First-principles data

crystal & space group & system & method & remark & result \\
\hline
amorphous In-Ga-Zn oxide (In:Ga:Zn = 4:1:1) & - & O atom (bonded to 2 In and 1 Ga; 3.49 Å from the defect) at interstitial H (charge +1; as a hydroxyl; nearest metals In at 2.5 Å, In at 2.6 Å, In at 2.6 Å, In at 2.7 Å and Ga at 2.8 Å) & LAK on r²SCAN geometries & such values missed their lab check; a learned potential made the glass; the sign means little, as η is near 1 & quadrupole coupling C_Q of ¹⁷O 3.49 MHz \\
amorphous In-Ga-O with In:Ga = 1:5 & - & O atom (bonded to 1 In and 2 Ga; 3.66 Å from the defect) at interstitial H (charge +1; as a hydroxyl; nearest metals Ga at 2.3 Å, Ga at 2.6 Å, Ga at 2.8 Å, Ga at 2.8 Å and Ga at 2.8 Å) & r2SCAN & such values missed their lab check; a learned potential made the glass & quadrupole coupling C_Q of ¹⁷O 5.50 MHz; field-gradient asymmetry η 0.30 \\
amorphous phase of La2Si2O7 & - & reaction Si-O + HBr → Si-Br + H-O of one molecule with one Si-O bond, one representative site, d(Si–O) = 1.66 Å, ∠Si–O–Si = 118°, attacked Si bound to 4 O, leaving O to 2 Si & PBE0-D3(BJ) on r²SCAN+rVV10 geometries & the same calculation in r2SCAN+rVV10 missed its lab check on reaction energies; a learned potential made the glass; other bonds change too; the search is unsure in glasses with a metal & reaction energy (from the free gas and the empty glass, negative if favourable) 0.86 eV \\
amorphous In-Ga oxide (In:Ga = 2:1) & - & O atom (bonded to 3 In and 1 Ga; 3.20 Å from the defect) at interstitial H (charge -1; as H on metal; nearest metals In at 2.0 Å, In at 2.0 Å, Ga at 3.0 Å, Ga at 3.2 Å and In at 3.5 Å) & HSE06 on r²SCAN geometries & such values missed their lab check; a learned potential made the glass; usually not the lowest form at this charge; includes a lasting rearrangement of the glass & quadrupole coupling C_Q of ¹⁷O 2.44 MHz \\
CuAl2 & I4/mcm & Cd-for-Al substitution & PBEsol on r²SCAN geometries & not checked against measurements & solution energy (against bulk Cd and bulk Al) 0.69 eV \\
ZB GaAs & - & C-for-As substitution complexed with the As vacancy, charge -1, spin 1/2, about C1 symmetry, nucleus: Ga with 3 As at 2.50 to 2.65 Å and 1 Ga at 2.84 Å, 3.51 Å from the atom with the most spin & HSE06 & this charge is never the stable one & net spin on the atom (in its Voronoi cell) 0.045 electrons; net s spin on the atom (in its PAW sphere) 0.012 electrons; net p spin on the atom (in its PAW sphere) 0.008 electrons; net d spin on the atom (in its PAW sphere) 0.008 electrons \\
NH2 on the hydroxylated (001) facet of monoclinic-phase ZrO2 bearing 7.5 bridging OH nm⁻² & - & non-dissociative adsorption, θ = 0.93 nm⁻² & ωB97M-V//r²SCAN+rVV10 & not checked against measurements & adsorption energy (negative if bound) -0.89 eV \\
IrO2 & P42/mnm & In migration by the vacancy mechanism, on Ir's site, paired with a vacancy of Ir & RPBE on r²SCAN geometries & the same calculation in r2SCAN missed its lab check & activation energy of diffusion at a fixed vacancy concentration 3.99 eV \\
H-containing amorphous SiOCN (11 at.% H, simulated as Si40O40N18C10H14) & - & reaction Si-C + HCl → Si-Cl + H-C of one molecule with one Si-C bond, average of 3 typical bonds & r²SCAN+rVV10 & this method missed its lab check on reaction energies; the glass is a bond-switching model; many such bonds gave no path & reaction energy (from the free gas and the empty glass, negative if favourable) -0.18 eV \\
bare Si(111), with adatoms and rest atoms (2×2) & - & etch step CF3I(g) → CF3 (on 1 Si) + I (on 1 Si) (CF3I breaking its C-I bond), 1.54 nm² cell & rev-vdW-DF2//r²SCAN+rVV10 & not checked against measurements & activation barrier (from the adsorbed state) 0.28 eV; transition-state energy (relative to the separated reactants) -0.28 eV; reverse barrier 2.62 eV \\
HCOOH* → HCO* + OH* on Rh(100) & - & - & r²SCAN+rVV10//rev-vdW-DF2 & the same calculation in rev-vdW-DF2 missed its lab check & activation barrier from the adsorbed reactant 0.15 eV; energy of the transition state relative to the gas-phase reactant -0.83 eV \\
Pca2₁ ZrO2 with 6.25% Tb on cation sites, compensated by vacancies on 1.56% of O sites & - & zero external stress, single Zr30Tb2O63 SQS cell, concerted ferroelectric switching via tetragonal geometry & r²SCAN+rVV10 & this method missed its lab check; real films switch at far lower fields & intrinsic coercive field from the path's steepest slope (forward) 7.1 MV/cm; intrinsic coercive field from the path's steepest slope (backward) 5.4 MV/cm \\
amorphous Ga-Zn-O with Ga:Zn = 1:5 & - & O atom (bonded to 1 Ga and 3 Zn; 3.16 Å from the defect) at an O vacancy (charge +2; the missing O was bonded to 4 Zn; nearest metals Zn at 1.9 Å, Zn at 2.0 Å, Zn at 2.3 Å, Zn at 2.4 Å and Ga at 2.9 Å) & r2SCAN & not checked against measurements; a learned potential made the glass; without the cell's charged background, about 0.2 eV higher per unit of positive charge; with the core hole its sign may differ & initial-state O 1s binding-energy shift (relative to its element's mean in the defect-free film) 0.19 eV; initial-state O 1s binding-energy shift (relative to the same atom without the defect) -0.03 eV \\
zincblende InP & F-43m & interstitial In, lowest-energy configuration for each charge state & r2SCAN & - & isotropic principal value of the elastic dipole (positive if it expands the crystal) (charge +1, Fermi level at the valence band top) 13.7 eV \\
Ru & P63/mmc & randomly distributed substitutional Ga on Ru sites, 12.0 for every 100 atomic sites of the perfect crystal & PBEsol & - & shortest distance from Ga to the nearest Ga 2.67 Å; shortest distance from Ga to the nearest Ru 2.58 Å; shortest distance from Ru to the nearest Ru 2.54 Å \\
In-Ga-Zn oxide (amorphous, 1:1:4 metal atomic ratio) & - & Zn atom (bonded to 4 O; 3.68 Å from the defect) at interstitial H (charge -1; as H on metal; nearest metals Zn at 1.6 Å, Zn at 1.8 Å, Zn at 2.7 Å, Zn at 3.0 Å and Ga at 3.1 Å) & LAK on r²SCAN geometries & such values missed their lab check; a learned potential made the glass; usually not the lowest form at this charge; the sign means little, as η is near 1 & quadrupole coupling C_Q of ⁶⁷Zn 18.9 MHz \\
OH-terminated α-cristobalite SiO2(101) with 4.9 OH nm⁻² as single silanols & - & reaction O-H* + LaCp3 → O-La(C5H5)2* + CpH (first ligand exchange), slab area 1.63 nm² per cell & HSE06-D3(BJ)//r²SCAN+rVV10 & r2SCAN+rVV10 missed its lab check on barriers; the path ends above the lowest product, and the step's own rise may be far lower & overall barrier (largest rise from any state to a later one, desorption included) 1.24 eV \\
fluorinated (010)-oriented beta-phase Ga2O3, fluorine areal density 11.6×10¹⁴ cm⁻² & - & ligand transfer F* + SiCl(CH3)3 → Cl* + SiF(CH3)3, which hands Cl to a top Ga atom (originally bonded to 3 F and 2 O), 1.37 nm^2 surface supercell & HSE06-D3(BJ)//r²SCAN+rVV10 & r2SCAN+rVV10 missed its lab check on barriers; a more strongly bound state lies off this path; the surface is metastable, as it has a lower form & overall barrier (largest rise from any state to a later one, desorption included) 0.84 eV \\
α-Al2O3 & - & Co interstitial, charge 0, spin 1/2, about C1 symmetry, nucleus: O with 4 Al at 1.82 to 2.22 Å and 1 Co at 1.97 Å, 1.97 Å from the atom with the most spin & r²SCAN on HSE06 geometries & this charge is never the stable one & quadrupole coupling eQVzz/h of ¹⁷O 0.96 MHz; net spin on the atom (in its Voronoi cell) 0.013 electrons \\
heavily doped InSb (F-43m) with 6.25% substitution of Sb by Se ([Se] = 9.0×10²⁰ cm⁻³) & - & non-SOC calculation, ordered array of charge-neutral dopants, undoped r2SCAN+rVV10 cell parameters & LAK on r²SCAN geometries & not checked against measurements & Fermi level above the conduction band edge (undoped host with as many electrons in rigid bands) 0.999 eV; density of states at the Fermi level (undoped host with as many electrons in rigid bands) 4.1e+21 per eV per cm³ \\
Y/P-codoped HfO2 in the antipolar Pbca phase, 9.38 cation% Y and 9.38 cation% P & - & no applied stress, one SQS realization with cell contents Hf26Y3P3O64 & r²SCAN+rVV10 & - & effective coordination number of O 2.8; mean bond length of O 2.015 Å \\
AlN(0001) with 0.75 F per top-layer Al atom & - & F atom (bonded to H, and to Al of the surface) of intact adsorbed HF, areal coverage of 1.00 per square nanometer & PBEsol ΔSCF on r²SCAN+rVV10 geometries & its lab check passed, but had no case like this; the slab has an unscreened polarization field; partly dissociated, with a bond stretched by over 18%; the slab's own field lowers the top's lines by roughly 0.55 eV against the substrate's; a bond of the surface opens & core-level F 1s binding energy (from the vacuum level of the adsorbate-free surface, calibrated to one measured line) 692.90 eV \\
the reaction HCOOH* → CHOH* + O* on Mo(321) precovered with 9.0 CO per nm² & - & 1.11 nm² cell & r²SCAN+rVV10//rev-vdW-DF2 & the same calculation in rev-vdW-DF2 missed its lab check on clean surfaces' barriers; the layer has a lower arrangement that the search missed; the barrier may be too high, as the path starts above the reactants' lowest state; the layer rearranges into a higher form than its reference, and a lower one may exist; the search may have missed a lower arrangement of the layer; any barrier to entering the layer is left out & energy of the transition state relative to the gas-phase reactant -0.66 eV \\
IrAl3 & P63/mmc & (10-10) cleavage, Na3As structure type, cut within an atomic plane whose atoms are divided between the two surfaces, both surfaces Al-terminated & r²SCAN+rVV10 on r²SCAN geometries & not checked against measurements & relaxed work of separation (both faces together, in the 1×1 cell) 2.97 J/m² \\
aqueous cleavage of the Si-Ge bond of Si(OSiH3)2(GeH3)-GeH3 (a cluster model of SiGe under its native oxide) by F⁻ & - & 3 extra explicit H2O, [etchant] = 1 M, associative pathway & ωB97M-V/C-PCM//B3LYP-D4 & this method missed its lab check; ωB97M-V's barriers for Ge and SiGe are far above those from measured etch rates & Gibbs energy barrier at 25 °C (largest rise from the reactants or any minimum reached first) 31.1 kJ/mol; log10 of the Eyring rate per bond in s⁻¹ (25 °C, 1 mol/L of etchant) 7.3 \\
the aqueous oxidation of the Al-Sb bond of Al(OH)2(H2O)-SbH2 (a cluster model of AlSb) by H2O2 & - & 3 further explicit waters, etchant at 1 mol/L, multistep oxidation & PBE0-D3(BJ)/SMD//B3LYP-D4 & this method missed its lab check; the metal has fewer neighbors than in many solids, so may react far more easily than its film; the metal may hold too few waters; ωB97M-V's barriers on metals are below measured ones & Gibbs energy barrier at 25 °C (largest rise from the reactants or any minimum reached first) 33.7 kJ/mol; log10 of the Eyring rate per bond in s⁻¹ (25 °C, 1 mol/L of etchant) 6.9 \\
(111) SrZrO3/BaZrO3 perovskite SL & - & alternating 2 and 2 cation layers, stress-free, space group P-1 & DD-PBE0 on r²SCAN+rVV10 geometries & not checked against measurements & calculated band gap 5.37 eV \\
Be at the coincidence interface of Cu(111) with Ru(0001) & - & substituting on the most compressed Cu site, one solute atom per 0.72 nm², matched at 13:12 surface cells, rotated by 16.1°, Ru strained by -2.7% and -2.7% & r2SCAN & not checked against measurements; an idealized interface, with no sites tried inside the Ru & segregation energy from a substitutional site in bulk Cu (negative if bound) -0.03 eV \\
interfacial Ge in the Mo(110)/N-TiN(111) coincidence interface (N-terminated TiN) & - & area per solute 0.98 nm², supercell with 14:13 surface cells, rotation angle 0.8°, in-plane strains in TiN of 0.2% and -2.7% & RPBE & the same calculation in r2SCAN missed its lab check; an idealized interface, with no sites tried inside the TiN; the fracture surfaces are metastable & Rice-Wang change in the work of separation per solute atom (negative if embrittling) (solute on the TiN fracture surface) -1.50 eV \\
Al(CH3)2 adsorbed on Al-terminated RuAl(100) precovered with 13.0 F per nm² & - & 1.07 nm² cell & r²SCAN+rVV10//rev-vdW-DF2 & the same calculation in rev-vdW-DF2 missed its lab check on clean surfaces; the surface itself rearranges; it binds differently on the clean surface & change in adsorption energy from the clean surface (positive if weaker) -2.02 eV \\
(110) surface of ZnF2 & - & ligand transfer F* + B(CH3)3 → CH3* + BF(CH3)2, which hands CH3 to a top Zn atom (originally bonded to 5 F), 1.65 nm^2 surface supercell & transition-state theory on HSE06-D3(BJ)//r²SCAN+rVV10 & r2SCAN+rVV10 missed its lab check on barriers; the products lie above the transition state & log10 of the rate constant of crossing the barrier in s⁻¹ (from the adsorbed state, 150 °C) 0.4; log10 of the rate constant of crossing the barrier in s⁻¹ (from the adsorbed state, 250 °C) 2.7; log10 of the rate constant of crossing the barrier in s⁻¹ (from the adsorbed state, 350 °C) 4.3 \\
HfO2 & Pca21 & Mg on Hf's site next to Si on Hf's site, charge -3, spin 1/2, about C1 symmetry, nucleus: Hf with 7 O at 2.08 to 2.21 Å, 3.3 Å from the atom with the most spin & HSE06 & the electron may be partly the host's own; the isotropic part lacks core polarization & principal ¹⁷⁷Hf hyperfine value (smallest in size) 7.47 MHz; principal ¹⁷⁷Hf hyperfine value (middle in size) 7.48 MHz; principal ¹⁷⁷Hf hyperfine value (largest in size) 9.36 MHz \\